Relaxed structures from a DFT study of these cases:
- a 2-atom Sn cluster on Ru(0001), with a full layer of H in fcc hollows
- a single Sn adatom on Ru(0001), with a full layer of H in fcc hollows
- a 3-atom Sn cluster on Ru(0001), with a full layer of H in fcc hollows
- a 4-atom Sn cluster on Ru(0001), with a full layer of H in fcc hollows
- a 5-atom Sn cluster on Ru(0001), with a full layer of H in fcc hollows
- a 6-atom Sn cluster on Ru(0001), with a full layer of H in fcc hollows

They can include metastable forms and reference structures, such as a clean host or a free molecule. Learned potentials proposed many of the starting structures, and made any amorphous part.

A slab (H16Ru64Sn5), relaxed in r2SCAN+rVV10 with the first 32 atoms held:
85
Lattice="10.788 0 0 -5.394 9.3427 0 0 0 25.9" pbc="T T F"
Ru -0.002 1.559 2
Ru 2.695 1.559 2
Ru 5.392 1.559 2
Ru 8.089 1.559 2
Ru -1.35 3.894 2
Ru 1.347 3.894 2
Ru 4.044 3.894 2
Ru 6.741 3.894 2
Ru -2.699 6.23 2
Ru -0.002 6.23 2
Ru 2.695 6.23 2
Ru 5.392 6.23 2
Ru -4.047 8.566 2
Ru -1.35 8.566 2
Ru 1.347 8.566 2
Ru 4.044 8.566 2
Ru 1.347 0.78 4.126
Ru 4.044 0.78 4.126
Ru 6.741 0.78 4.126
Ru 9.438 0.78 4.126
Ru -0.002 3.116 4.126
Ru 2.695 3.116 4.126
Ru 5.392 3.116 4.126
Ru 8.089 3.116 4.126
Ru -1.35 5.452 4.126
Ru 1.347 5.452 4.126
Ru 4.044 5.452 4.126
Ru 6.741 5.452 4.126
Ru -2.699 7.787 4.126
Ru -0.002 7.787 4.126
Ru 2.695 7.787 4.126
Ru 5.392 7.787 4.126
Ru 2.699 1.549 6.226
Ru 0.003 1.559 6.237
Ru 5.38 1.562 6.242
Ru 8.087 1.564 6.217
Ru -1.361 3.903 6.211
Ru 1.345 3.891 6.223
Ru 4.057 3.899 6.231
Ru 6.733 3.875 6.225
Ru -2.682 6.221 6.214
Ru -0.007 6.223 6.214
Ru 2.705 6.232 6.243
Ru 5.369 6.226 6.217
Ru -4.047 8.588 6.21
Ru -1.358 8.581 6.233
Ru 1.348 8.568 6.222
Ru 4.034 8.565 6.218
H -4.002 7.028 7.423
Ru 6.775 0.792 8.329
Ru 9.425 0.794 8.327
Ru 8.096 3.087 8.322
Ru -1.319 5.445 8.33
Ru 4.04 5.431 8.349
Ru 1.285 5.472 8.312
Ru -0.003 7.744 8.305
Ru 1.331 0.825 8.356
Ru 4.041 0.762 8.412
Ru -0.006 3.134 8.361
Ru 2.673 3.128 8.356
Ru 6.737 5.413 8.374
Ru 2.678 7.829 8.435
Ru 5.369 7.819 8.427
Ru 5.374 3.125 8.503
Ru -2.664 7.79 8.503
H 5.393 0.004 9.32
H 2.696 1.528 9.347
H -2.68 4.652 9.345
H 2.616 4.811 9.324
H 6.831 2.315 9.414
H -1.347 2.39 9.373
H -0.026 4.641 9.405
H 1.383 6.949 9.386
H 3.988 6.928 9.363
H -1.337 6.977 9.406
H -4.611 9.001 9.522
H 4.767 1.879 9.582
H 5.95 4.432 9.595
H -2.101 9 9.624
H 2.007 8.972 9.57
Sn 6.754 6.819 10.616
Sn 1.026 2.271 10.682
Sn 3.988 3.916 10.748
Sn 4.009 8.827 10.706
Sn 4.553 6.396 12.467

A slab (H16Ru64Sn5), relaxed in r2SCAN+rVV10 with the first 32 atoms held:
85
Lattice="10.788 0 0 -5.394 9.3427 0 0 0 25.9" pbc="T T F"
Ru -0.002 1.559 2
Ru 2.695 1.559 2
Ru 5.392 1.559 2
Ru 8.089 1.559 2
Ru -1.35 3.894 2
Ru 1.347 3.894 2
Ru 4.044 3.894 2
Ru 6.741 3.894 2
Ru -2.699 6.23 2
Ru -0.002 6.23 2
Ru 2.695 6.23 2
Ru 5.392 6.23 2
Ru -4.047 8.566 2
Ru -1.35 8.566 2
Ru 1.347 8.566 2
Ru 4.044 8.566 2
Ru 1.347 0.78 4.126
Ru 4.044 0.78 4.126
Ru 6.741 0.78 4.126
Ru 9.438 0.78 4.126
Ru -0.002 3.116 4.126
Ru 2.695 3.116 4.126
Ru 5.392 3.116 4.126
Ru 8.089 3.116 4.126
Ru -1.35 5.452 4.126
Ru 1.347 5.452 4.126
Ru 4.044 5.452 4.126
Ru 6.741 5.452 4.126
Ru -2.699 7.787 4.126
Ru -0.002 7.787 4.126
Ru 2.695 7.787 4.126
Ru 5.392 7.787 4.126
Ru 2.691 1.559 6.21
Ru 5.391 1.562 6.214
Ru 8.088 1.561 6.226
Ru -1.351 3.901 6.241
Ru 1.349 3.895 6.232
Ru 4.053 3.902 6.236
Ru 6.741 3.878 6.213
Ru -2.672 6.219 6.203
Ru -0.006 6.23 6.229
Ru 5.361 6.219 6.228
Ru -4.044 8.594 6.212
Ru -1.349 8.567 6.192
Ru 1.354 8.566 6.228
Ru 4.026 8.57 6.231
Ru 0.003 1.551 6.25
Ru 2.702 6.231 6.259
H -4.024 7.032 7.409
Ru 4.034 0.745 8.303
Ru 1.391 0.824 8.326
Ru 6.756 0.803 8.332
Ru -0.013 3.121 8.343
Ru 8.104 3.103 8.336
Ru -1.328 5.436 8.342
Ru -0.054 7.806 8.301
Ru 9.425 0.801 8.37
Ru 2.703 3.083 8.377
Ru 5.408 3.11 8.394
Ru 4.031 5.423 8.389
Ru 6.773 5.427 8.363
Ru 1.31 5.451 8.378
Ru 5.384 7.817 8.401
Ru -2.671 7.803 8.453
Ru 2.692 7.814 8.485
H 0.098 0.091 9.306
H 4.055 2.17 9.321
H 2.575 4.567 9.336
H 1.209 7.099 9.293
H 5.388 0.04 9.355
H 1.348 2.34 9.405
H 6.761 2.3 9.409
H -1.357 2.36 9.389
H 8.072 4.649 9.385
H -0.032 4.663 9.406
H 5.56 4.675 9.408
H -1.318 7.043 9.417
H 4.134 6.957 9.353
H -2.656 9.334 9.426
H 2.224 9.219 9.518
Sn 6.795 6.901 10.59
Sn 4.231 3.696 10.877
Sn 2.302 6.146 10.926
Sn 4.067 8.797 10.874
Sn 4.842 6.229 12.628

A slab (H16Ru64Sn5), relaxed in RPBE with the first 32 atoms held:
85
Lattice="10.788 0 0 -5.394 9.3427 0 0 0 25.9" pbc="T T F"
Ru -0.002 1.559 2
Ru 2.695 1.559 2
Ru 5.392 1.559 2
Ru 8.089 1.559 2
Ru -1.35 3.894 2
Ru 1.347 3.894 2
Ru 4.044 3.894 2
Ru 6.741 3.894 2
Ru -2.699 6.23 2
Ru -0.002 6.23 2
Ru 2.695 6.23 2
Ru 5.392 6.23 2
Ru -4.047 8.566 2
Ru -1.35 8.566 2
Ru 1.347 8.566 2
Ru 4.044 8.566 2
Ru 1.347 0.78 4.126
Ru 4.044 0.78 4.126
Ru 6.741 0.78 4.126
Ru 9.438 0.78 4.126
Ru -0.002 3.116 4.126
Ru 2.695 3.116 4.126
Ru 5.392 3.116 4.126
Ru 8.089 3.116 4.126
Ru -1.35 5.452 4.126
Ru 1.347 5.452 4.126
Ru 4.044 5.452 4.126
Ru 6.741 5.452 4.126
Ru -2.699 7.787 4.126
Ru -0.002 7.787 4.126
Ru 2.695 7.787 4.126
Ru 5.392 7.787 4.126
Ru 0.01 1.566 6.268
Ru 2.711 1.556 6.259
Ru 5.389 1.561 6.252
Ru 8.069 1.579 6.263
Ru -1.363 3.907 6.265
Ru 1.353 3.913 6.259
Ru 4.046 3.902 6.272
Ru 6.737 3.893 6.262
Ru -2.702 6.228 6.284
Ru 0.005 6.221 6.299
Ru 2.697 6.221 6.271
Ru 5.386 6.225 6.27
Ru 4.049 8.538 6.273
Ru -4.044 8.552 6.278
Ru -1.353 8.575 6.281
Ru 1.341 8.563 6.259
H 8.099 0.03 7.537
H -0.001 0.033 7.572
H -1.328 2.322 7.57
H 1.32 2.328 7.559
Ru 4.057 0.767 8.418
Ru 5.395 3.08 8.398
Ru -1.347 5.476 8.425
Ru 1.339 5.46 8.424
Ru -2.657 7.786 8.416
Ru -0.027 7.778 8.415
Ru 6.696 0.785 8.539
Ru 2.715 3.126 8.506
Ru 8.065 3.146 8.521
Ru 6.743 5.449 8.484
Ru 4.042 5.455 8.512
Ru 2.666 7.759 8.514
Ru 5.401 7.758 8.53
Ru 1.387 0.771 8.63
Ru 0.002 3.156 8.632
Ru 9.42 0.774 8.651
H 5.364 0.051 9.531
H 4.083 2.369 9.498
H 6.68 2.36 9.538
H 5.377 4.512 9.461
H 0.016 4.717 9.545
H 2.753 4.674 9.537
H 8.012 4.688 9.54
H -3.92 6.961 9.501
H -1.349 7.013 9.502
H 1.359 6.97 9.513
H -2.648 9.337 9.539
H 3.877 6.947 9.583
Sn 1.61 2.556 10.926
Sn 9.216 2.632 10.932
Sn 2.336 9.134 10.889
Sn -5.284 9.188 10.934
Sn 5.414 6.001 11.018

A slab (H16Ru64Sn5), relaxed in PBEsol with the first 32 atoms held:
85
Lattice="10.788 0 0 -5.394 9.3427 0 0 0 25.9" pbc="T T F"
Ru -0.002 1.559 2
Ru 2.695 1.559 2
Ru 5.392 1.559 2
Ru 8.089 1.559 2
Ru -1.35 3.894 2
Ru 1.347 3.894 2
Ru 4.044 3.894 2
Ru 6.741 3.894 2
Ru -2.699 6.23 2
Ru -0.002 6.23 2
Ru 2.695 6.23 2
Ru 5.392 6.23 2
Ru -4.047 8.566 2
Ru -1.35 8.566 2
Ru 1.347 8.566 2
Ru 4.044 8.566 2
Ru 1.347 0.78 4.126
Ru 4.044 0.78 4.126
Ru 6.741 0.78 4.126
Ru 9.438 0.78 4.126
Ru -0.002 3.116 4.126
Ru 2.695 3.116 4.126
Ru 5.392 3.116 4.126
Ru 8.089 3.116 4.126
Ru -1.35 5.452 4.126
Ru 1.347 5.452 4.126
Ru 4.044 5.452 4.126
Ru 6.741 5.452 4.126
Ru -2.699 7.787 4.126
Ru -0.002 7.787 4.126
Ru 2.695 7.787 4.126
Ru 5.392 7.787 4.126
Ru 0.011 1.566 6.213
Ru 2.716 1.553 6.211
Ru 5.387 1.56 6.203
Ru 8.066 1.582 6.211
Ru -1.364 3.912 6.213
Ru 1.353 3.918 6.211
Ru 4.048 3.901 6.22
Ru 6.736 3.893 6.212
Ru -2.701 6.229 6.23
Ru 0.005 6.221 6.241
Ru 2.696 6.22 6.219
Ru 5.387 6.224 6.217
Ru -4.04 8.549 6.221
Ru 4.049 8.534 6.218
Ru -1.352 8.575 6.226
Ru 1.338 8.56 6.209
H 8.099 0.025 7.436
H -0.003 0.027 7.463
H -1.337 2.324 7.464
H 1.333 2.333 7.454
Ru 4.061 0.768 8.325
Ru 5.394 3.078 8.305
Ru -1.347 5.478 8.33
Ru 1.339 5.462 8.331
Ru -2.651 7.788 8.32
Ru -0.026 7.778 8.319
Ru 6.694 0.788 8.411
Ru 2.719 3.128 8.393
Ru 8.061 3.15 8.404
Ru 6.743 5.448 8.369
Ru 4.041 5.455 8.388
Ru 2.664 7.757 8.393
Ru 5.403 7.755 8.411
Ru 1.389 0.769 8.483
Ru 9.421 0.775 8.512
Ru 0 3.159 8.481
H 5.376 4.515 9.332
H 5.371 0.037 9.406
H 4.083 2.361 9.385
H 6.688 2.361 9.415
H 0.012 4.713 9.414
H 2.741 4.68 9.409
H 8.026 4.693 9.413
H -3.92 6.977 9.364
H -1.352 7.011 9.389
H 1.355 6.977 9.394
H 3.891 6.965 9.436
H -2.652 9.338 9.411
Sn 1.562 2.523 10.723
Sn 9.236 2.596 10.733
Sn -5.297 9.193 10.737
Sn 2.383 9.156 10.697
Sn 5.407 6.039 10.822

A slab (H16Ru64Sn5), relaxed in RPBE with the first 32 atoms held:
85
Lattice="10.788 0 0 -5.394 9.3427 0 0 0 25.9" pbc="T T F"
Ru -0.002 1.559 2
Ru 2.695 1.559 2
Ru 5.392 1.559 2
Ru 8.089 1.559 2
Ru -1.35 3.894 2
Ru 1.347 3.894 2
Ru 4.044 3.894 2
Ru 6.741 3.894 2
Ru -2.699 6.23 2
Ru -0.002 6.23 2
Ru 2.695 6.23 2
Ru 5.392 6.23 2
Ru -4.047 8.566 2
Ru -1.35 8.566 2
Ru 1.347 8.566 2
Ru 4.044 8.566 2
Ru 1.347 0.78 4.126
Ru 4.044 0.78 4.126
Ru 6.741 0.78 4.126
Ru 9.438 0.78 4.126
Ru -0.002 3.116 4.126
Ru 2.695 3.116 4.126
Ru 5.392 3.116 4.126
Ru 8.089 3.116 4.126
Ru -1.35 5.452 4.126
Ru 1.347 5.452 4.126
Ru 4.044 5.452 4.126
Ru 6.741 5.452 4.126
Ru -2.699 7.787 4.126
Ru -0.002 7.787 4.126
Ru 2.695 7.787 4.126
Ru 5.392 7.787 4.126
Ru -2.677 6.219 6.248
Ru -1.35 8.565 6.24
Ru 0 1.551 6.293
Ru 2.692 1.559 6.262
Ru 5.39 1.562 6.261
Ru 8.091 1.559 6.278
Ru -1.351 3.9 6.286
Ru 1.35 3.897 6.282
Ru 4.051 3.903 6.283
Ru 6.738 3.881 6.263
Ru -0.005 6.228 6.275
Ru 2.702 6.229 6.308
Ru 5.364 6.221 6.279
Ru -4.046 8.592 6.256
Ru 1.352 8.563 6.275
Ru 4.032 8.57 6.283
H -4.03 7.041 7.489
Ru 1.371 0.817 8.413
Ru 4.042 0.756 8.392
Ru 6.734 0.797 8.405
Ru -0.014 3.119 8.433
Ru 8.101 3.108 8.425
Ru -1.33 5.437 8.426
Ru -0.033 7.799 8.393
Ru 9.43 0.796 8.489
Ru 2.699 3.088 8.466
Ru 5.4 3.11 8.503
Ru 4.031 5.428 8.48
Ru 6.77 5.427 8.464
Ru 1.319 5.458 8.482
Ru 2.687 7.796 8.545
Ru 5.383 7.812 8.521
Ru -2.668 7.803 8.557
H 5.397 0.006 9.466
H 0.103 0.078 9.466
H 7.946 0.071 9.502
H 4.042 2.17 9.458
H 1.341 2.336 9.506
H 6.752 2.314 9.506
H -1.359 2.365 9.503
H 2.59 4.579 9.48
H 8.074 4.648 9.499
H -0.025 4.665 9.51
H 5.543 4.683 9.535
H -1.311 7.044 9.526
H 4.128 6.962 9.505
H 1.214 7.123 9.458
H -2.659 9.34 9.528
Sn -3.974 6.889 10.758
Sn 4.271 3.693 11.115
Sn 4.082 8.778 11.143
Sn 2.285 6.139 11.186
Sn 4.941 6.168 12.911

A slab (H16Ru64Sn5), relaxed in PBEsol with the first 32 atoms held:
85
Lattice="10.788 0 0 -5.394 9.3427 0 0 0 25.9" pbc="T T F"
Ru -0.002 1.559 2
Ru 2.695 1.559 2
Ru 5.392 1.559 2
Ru 8.089 1.559 2
Ru -1.35 3.894 2
Ru 1.347 3.894 2
Ru 4.044 3.894 2
Ru 6.741 3.894 2
Ru -2.699 6.23 2
Ru -0.002 6.23 2
Ru 2.695 6.23 2
Ru 5.392 6.23 2
Ru -4.047 8.566 2
Ru -1.35 8.566 2
Ru 1.347 8.566 2
Ru 4.044 8.566 2
Ru 1.347 0.78 4.126
Ru 4.044 0.78 4.126
Ru 6.741 0.78 4.126
Ru 9.438 0.78 4.126
Ru -0.002 3.116 4.126
Ru 2.695 3.116 4.126
Ru 5.392 3.116 4.126
Ru 8.089 3.116 4.126
Ru -1.35 5.452 4.126
Ru 1.347 5.452 4.126
Ru 4.044 5.452 4.126
Ru 6.741 5.452 4.126
Ru -2.699 7.787 4.126
Ru -0.002 7.787 4.126
Ru 2.695 7.787 4.126
Ru 5.392 7.787 4.126
Ru 0.001 1.552 6.236
Ru 2.692 1.558 6.207
Ru 5.39 1.561 6.206
Ru 8.092 1.559 6.223
Ru -1.35 3.9 6.231
Ru 1.35 3.896 6.23
Ru 4.05 3.903 6.229
Ru 6.74 3.877 6.209
Ru -2.671 6.218 6.197
Ru -0.007 6.228 6.22
Ru 2.702 6.229 6.249
Ru 5.36 6.218 6.222
Ru -4.045 8.596 6.205
Ru -1.349 8.565 6.187
Ru 1.352 8.564 6.22
Ru 4.03 8.572 6.226
H -4.034 7.033 7.391
Ru 4.043 0.746 8.292
Ru 1.379 0.822 8.314
Ru 6.731 0.801 8.305
Ru -0.016 3.119 8.329
Ru 8.104 3.108 8.324
Ru -1.33 5.435 8.329
Ru 6.776 5.424 8.343
Ru -0.043 7.804 8.294
Ru 9.43 0.8 8.381
Ru 2.704 3.081 8.364
Ru 5.406 3.108 8.375
Ru 4.028 5.425 8.379
Ru 1.311 5.462 8.368
Ru -2.667 7.802 8.422
Ru 2.69 7.801 8.425
Ru 5.384 7.818 8.391
H 0.112 0.084 9.322
H 4.053 2.161 9.32
H 2.563 4.565 9.329
H 1.212 7.146 9.314
H 5.395 0.006 9.354
H 7.948 0.075 9.371
H 1.341 2.338 9.388
H 6.753 2.319 9.383
H -1.359 2.36 9.384
H -0.024 4.662 9.39
H 5.548 4.693 9.389
H 8.076 4.652 9.377
H -1.317 7.035 9.401
H 4.143 6.956 9.356
H -2.668 9.341 9.4
Sn 6.796 6.891 10.57
Sn 4.222 3.707 10.847
Sn 2.329 6.168 10.907
Sn 4.111 8.758 10.9
Sn 4.868 6.125 12.607

A slab (H16Ru64Sn6), relaxed in r2SCAN+rVV10 with the first 32 atoms held:
86
Lattice="10.788 0 0 -5.394 9.3427 0 0 0 25.9" pbc="T T F"
Ru -0.002 1.559 2
Ru 2.695 1.559 2
Ru 5.392 1.559 2
Ru 8.089 1.559 2
Ru -1.35 3.894 2
Ru 1.347 3.894 2
Ru 4.044 3.894 2
Ru 6.741 3.894 2
Ru -2.699 6.23 2
Ru -0.002 6.23 2
Ru 2.695 6.23 2
Ru 5.392 6.23 2
Ru -4.047 8.566 2
Ru -1.35 8.566 2
Ru 1.347 8.566 2
Ru 4.044 8.566 2
Ru 1.347 0.78 4.126
Ru 4.044 0.78 4.126
Ru 6.741 0.78 4.126
Ru 9.438 0.78 4.126
Ru -0.002 3.116 4.126
Ru 2.695 3.116 4.126
Ru 5.392 3.116 4.126
Ru 8.089 3.116 4.126
Ru -1.35 5.452 4.126
Ru 1.347 5.452 4.126
Ru 4.044 5.452 4.126
Ru 6.741 5.452 4.126
Ru -2.699 7.787 4.126
Ru -0.002 7.787 4.126
Ru 2.695 7.787 4.126
Ru 5.392 7.787 4.126
Ru -0.001 1.537 6.195
Ru 2.697 1.558 6.214
Ru 8.087 1.558 6.213
Ru -1.369 3.905 6.195
Ru 1.365 3.905 6.195
Ru 4.042 3.886 6.215
Ru 6.742 3.886 6.214
Ru -2.691 6.233 6.214
Ru -0.002 6.233 6.214
Ru 2.687 6.233 6.215
Ru 5.392 6.23 6.237
Ru -4.04 8.571 6.215
Ru 4.038 8.571 6.214
Ru 5.392 1.564 6.262
Ru -1.355 8.563 6.262
Ru 1.352 8.563 6.262
Ru 0.002 3.116 8.226
Ru 4.084 5.474 8.304
Ru 6.701 5.475 8.305
Ru 5.393 7.741 8.304
Ru 1.366 0.794 8.377
Ru 4.007 0.802 8.393
Ru 6.778 0.801 8.393
Ru 9.419 0.792 8.373
Ru 2.693 3.093 8.376
Ru 5.393 3.124 8.432
Ru 8.09 3.092 8.374
Ru -1.328 5.463 8.375
Ru 1.327 5.462 8.373
Ru -0.001 7.745 8.394
Ru -2.705 7.783 8.433
Ru 2.703 7.783 8.431
H 5.392 0.002 9.239
H -1.142 2.49 9.343
H -2.578 4.603 9.348
H -0.003 0.158 9.356
H 1.108 2.461 9.357
H -0.039 4.407 9.352
H 2.556 4.593 9.358
H 5.394 4.736 9.373
H 4.099 6.978 9.373
H 6.688 6.976 9.373
H 3.991 3.282 9.502
H 6.793 3.272 9.505
H -2.133 6.497 9.505
H 2.139 6.489 9.501
H -3.541 8.919 9.504
H 3.539 8.919 9.502
Sn 2.353 1.76 10.845
Sn 8.441 1.755 10.845
Sn 5.396 1.888 10.846
Sn 0.006 5.829 10.844
Sn -1.634 8.4 10.847
Sn 1.632 8.402 10.843

A slab (H16Ru64Sn6), relaxed in r2SCAN+rVV10 with the first 32 atoms held:
86
Lattice="10.788 0 0 -5.394 9.3427 0 0 0 25.9" pbc="T T F"
Ru -0.002 1.559 2
Ru 2.695 1.559 2
Ru 5.392 1.559 2
Ru 8.089 1.559 2
Ru -1.35 3.894 2
Ru 1.347 3.894 2
Ru 4.044 3.894 2
Ru 6.741 3.894 2
Ru -2.699 6.23 2
Ru -0.002 6.23 2
Ru 2.695 6.23 2
Ru 5.392 6.23 2
Ru -4.047 8.566 2
Ru -1.35 8.566 2
Ru 1.347 8.566 2
Ru 4.044 8.566 2
Ru 1.347 0.78 4.126
Ru 4.044 0.78 4.126
Ru 6.741 0.78 4.126
Ru 9.438 0.78 4.126
Ru -0.002 3.116 4.126
Ru 2.695 3.116 4.126
Ru 5.392 3.116 4.126
Ru 8.089 3.116 4.126
Ru -1.35 5.452 4.126
Ru 1.347 5.452 4.126
Ru 4.044 5.452 4.126
Ru 6.741 5.452 4.126
Ru -2.699 7.787 4.126
Ru -0.002 7.787 4.126
Ru 2.695 7.787 4.126
Ru 5.392 7.787 4.126
Ru -0.021 1.57 6.195
Ru 2.715 1.57 6.195
Ru 5.391 1.55 6.214
Ru 8.091 1.55 6.213
Ru -1.342 3.897 6.213
Ru 1.347 3.897 6.213
Ru 4.035 3.897 6.213
Ru 6.741 3.894 6.239
Ru -2.692 6.236 6.214
Ru 5.386 6.236 6.214
Ru -4.047 8.544 6.195
Ru -1.348 8.565 6.214
Ru 4.042 8.565 6.213
Ru -0.006 6.227 6.262
Ru 2.7 6.227 6.262
Ru 1.347 8.571 6.262
Ru 1.347 0.78 8.224
Ru 5.433 3.14 8.303
Ru 8.048 3.139 8.303
Ru 6.741 5.404 8.303
Ru 4.043 0.757 8.376
Ru 6.741 0.788 8.432
Ru 9.439 0.756 8.376
Ru 0.019 3.127 8.376
Ru 2.674 3.127 8.375
Ru -1.357 5.447 8.433
Ru 1.347 5.408 8.395
Ru 4.051 5.447 8.432
Ru -2.679 7.8 8.376
Ru -0.039 7.809 8.393
Ru 2.733 7.809 8.394
Ru 5.373 7.8 8.376
H 1.347 7.008 9.242
H 0.227 0.133 9.349
H 2.469 0.137 9.349
H 1.344 2.076 9.347
H -1.209 2.256 9.358
H 3.903 2.256 9.357
H 6.741 2.401 9.371
H 5.447 4.641 9.372
H 8.035 4.641 9.371
H -4.047 7.172 9.358
H 5.338 0.944 9.504
H 8.143 0.944 9.504
H -0.791 4.156 9.504
H 3.484 4.155 9.504
H -2.193 6.584 9.504
H 4.887 6.584 9.504
Sn 1.349 3.49 10.844
Sn -0.285 6.065 10.844
Sn 2.98 6.067 10.844
Sn -1.7 8.767 10.844
Sn 4.394 8.768 10.844
Sn 1.347 8.894 10.844

A slab (H16Ru64Sn6), relaxed in r2SCAN+rVV10 with the first 32 atoms held:
86
Lattice="10.788 0 0 -5.394 9.3427 0 0 0 25.9" pbc="T T F"
Ru -0.002 1.559 2
Ru 2.695 1.559 2
Ru 5.392 1.559 2
Ru 8.089 1.559 2
Ru -1.35 3.894 2
Ru 1.347 3.894 2
Ru 4.044 3.894 2
Ru 6.741 3.894 2
Ru -2.699 6.23 2
Ru -0.002 6.23 2
Ru 2.695 6.23 2
Ru 5.392 6.23 2
Ru -4.047 8.566 2
Ru -1.35 8.566 2
Ru 1.347 8.566 2
Ru 4.044 8.566 2
Ru 1.347 0.78 4.126
Ru 4.044 0.78 4.126
Ru 6.741 0.78 4.126
Ru 9.438 0.78 4.126
Ru -0.002 3.116 4.126
Ru 2.695 3.116 4.126
Ru 5.392 3.116 4.126
Ru 8.089 3.116 4.126
Ru -1.35 5.452 4.126
Ru 1.347 5.452 4.126
Ru 4.044 5.452 4.126
Ru 6.741 5.452 4.126
Ru -2.699 7.787 4.126
Ru -0.002 7.787 4.126
Ru 2.695 7.787 4.126
Ru 5.392 7.787 4.126
Ru 0.002 1.554 6.238
Ru 2.701 1.561 6.215
Ru 5.388 1.563 6.216
Ru 8.091 1.556 6.217
Ru -1.355 3.894 6.217
Ru 1.354 3.883 6.23
Ru 4.041 3.889 6.226
Ru 6.735 3.894 6.244
Ru -2.7 6.234 6.216
Ru 0.004 6.231 6.197
Ru 2.702 6.233 6.231
Ru 5.399 6.231 6.236
Ru -4.049 8.573 6.24
Ru -1.355 8.569 6.215
Ru 1.347 8.569 6.223
Ru 4.038 8.559 6.237
Ru 6.751 0.801 8.347
Ru 9.399 0.824 8.326
Ru -0.025 3.132 8.331
Ru 8.144 3.127 8.319
Ru -1.329 5.442 8.312
Ru 4.038 5.424 8.327
Ru 1.291 5.474 8.308
Ru -0.001 7.728 8.306
Ru -2.642 7.79 8.322
Ru 1.344 0.78 8.386
Ru 4.074 0.792 8.402
Ru 2.701 3.116 8.425
Ru 5.38 3.104 8.395
Ru 6.777 5.462 8.412
Ru 2.702 7.793 8.43
Ru 5.389 7.793 8.391
H -3.99 7.059 9.228
H -0.05 0.094 9.258
H 2.554 4.75 9.316
H 3.992 6.907 9.345
H -0.065 9.19 9.31
H 7.972 0.026 9.375
H -1.344 2.35 9.41
H 1.31 2.408 9.37
H 6.822 2.396 9.356
H -2.666 4.644 9.377
H 0.009 4.676 9.387
H 5.498 4.667 9.354
H -1.346 7.003 9.388
H 1.334 7.016 9.393
H -2.57 9.288 9.368
H 3.293 1.835 9.523
Sn 5.492 1.331 10.808
Sn 3.882 3.813 10.764
Sn -4.251 9.159 11.032
Sn 3.692 8.17 11.086
Sn 6.439 6.185 11.159
Sn 4.057 5.774 12.83

A slab (H16Ru64Sn6), relaxed in r2SCAN+rVV10 with the first 32 atoms held:
86
Lattice="10.788 0 0 -5.394 9.3427 0 0 0 25.9" pbc="T T F"
Ru -0.002 1.559 2
Ru 2.695 1.559 2
Ru 5.392 1.559 2
Ru 8.089 1.559 2
Ru -1.35 3.894 2
Ru 1.347 3.894 2
Ru 4.044 3.894 2
Ru 6.741 3.894 2
Ru -2.699 6.23 2
Ru -0.002 6.23 2
Ru 2.695 6.23 2
Ru 5.392 6.23 2
Ru -4.047 8.566 2
Ru -1.35 8.566 2
Ru 1.347 8.566 2
Ru 4.044 8.566 2
Ru 1.347 0.78 4.126
Ru 4.044 0.78 4.126
Ru 6.741 0.78 4.126
Ru 9.438 0.78 4.126
Ru -0.002 3.116 4.126
Ru 2.695 3.116 4.126
Ru 5.392 3.116 4.126
Ru 8.089 3.116 4.126
Ru -1.35 5.452 4.126
Ru 1.347 5.452 4.126
Ru 4.044 5.452 4.126
Ru 6.741 5.452 4.126
Ru -2.699 7.787 4.126
Ru -0.002 7.787 4.126
Ru 2.695 7.787 4.126
Ru 5.392 7.787 4.126
Ru -0.003 1.552 6.243
Ru 2.689 1.555 6.212
Ru 5.397 1.555 6.211
Ru 8.09 1.554 6.244
Ru -1.351 3.896 6.234
Ru 1.345 3.898 6.205
Ru 4.044 3.898 6.195
Ru 6.74 3.898 6.205
Ru -2.696 6.237 6.229
Ru -0.005 6.237 6.23
Ru 2.7 6.23 6.226
Ru 5.386 6.23 6.226
Ru -4.043 8.567 6.234
Ru -1.351 8.565 6.234
Ru 1.341 8.566 6.234
Ru 4.043 8.582 6.244
Ru 4.043 0.796 8.302
Ru 2.723 3.144 8.292
Ru 5.362 3.143 8.294
Ru 1.332 5.405 8.308
Ru 6.754 5.405 8.306
Ru -1.351 5.459 8.339
Ru 1.352 0.779 8.426
Ru 6.732 0.778 8.418
Ru 9.437 0.82 8.383
Ru 0.028 3.133 8.366
Ru 8.057 3.134 8.366
Ru 4.042 5.422 8.381
Ru -2.688 7.782 8.395
Ru -0.014 7.783 8.396
Ru 2.648 7.78 8.363
Ru 5.438 7.781 8.363
H 4.044 7.106 9.168
H 1.534 2.364 9.313
H 6.554 2.363 9.311
H -1.352 2.503 9.311
H 1.312 6.866 9.314
H 6.773 6.866 9.314
H 2.784 9.292 9.343
H 5.3 9.291 9.345
H 2.818 0.062 9.371
H 5.267 0.06 9.373
H 4.043 2.349 9.366
H 2.652 4.624 9.382
H 5.434 4.624 9.381
H -2.7 4.719 9.392
H -0.002 4.717 9.391
H -1.35 6.995 9.402
Sn 0.203 1.903 10.967
Sn 7.874 1.901 10.968
Sn -3.996 8.349 10.959
Sn 1.293 8.346 10.959
Sn 4.043 6.503 11.053
Sn 4.045 9.126 12.526
